Simulation summary

We ran DFT-PBEsol on ScTiNi4Ga2 (P-6m2) and found that its density of states within about 0.4 eV of the Fermi level is 0.692 states/eV per atom.